[r²SCAN] YAlSi [Cmcm], (130) surface: E_surf = 1.10 J/m²